{"formula": "tetragonal Mg-Ti-Sn compound MgTi2Sn", "sg": "P4/mmm", "xc": "DFT-LDA", "remark": "without LO-TO splitting", "highest zone-center phonon [cm⁻¹]": 307}